{"formula": "HgSiN2", "sg": "P3m1", "case": "(11-20)-oriented surface, thickness t = 7.8 Å", "xc": "GGA-PBE", "remark": "doubtful: the cells may differ in a second way, such as a distortion that only some of them made, so their differences needn't come from the stated change", "VBM depth below vacuum [eV]": 5.77}
{"formula": "rutile vanadium dioxide", "sg": "P42/mnm", "case": "(100)-oriented surface, thickness t = 6.9 Å", "xc": "GGA-PBE", "work function [eV]": 5.81, "experiment": "VO2 (P21/c): work function 4.81 eV"}
{"formula": "Ta2VC3", "sg": "I4/mmm", "case": "neutral C vacancy (next to 5 Ta and 1 V), 30-atom cell, from the pure elements", "xc": "SevenNet-0 (machine-learned potential)", "E_form [eV]": 0.36}
{"formula": "CdHgTe2", "sg": "P-4m2", "case": "Se substituting for Te, 1 in 16", "xc": "r²SCAN", "energy of substitution [eV]": -0.17}